First-principles data

Formula  Symmetry  Theory  Result
CdZn2S3  Cmc21  HSE06  volume 21.6 Å³/atom
CrAsSe3  C2/m  HSE06  calculated least direct gap 0.70 eV
Fe3Ni13  Im-3m  r²SCAN  largest atomic moment 3.16 μB; magnetisation 1.25 T; size of the spin polarisation at Fermi level 61 %; lead of parallel spins over the best other order 66 meV per magnetic atom
Sr4ZrO6  R-3c  r²SCAN  lattice thermal conductivity along a at 300 K by the Boltzmann equation in r2SCAN 2.27 W/(m K); lattice thermal conductivity along b at 300 K by the Boltzmann equation in r2SCAN 2.27 W/(m K); lattice thermal conductivity along c at 300 K by the Boltzmann equation in r2SCAN 3.86 W/(m K); free path beyond which half of the heat is carried at 300 K by the Boltzmann equation in r2SCAN 11.5 nm; mean lattice thermal conductivity with one isotope of each element at 300 K by the Boltzmann equation in r2SCAN 2.81 W/(m K); share of the heat-carrying phonons' scattering that is by four-phonon collisions at 300 K by the Boltzmann equation in r2SCAN 10.9 %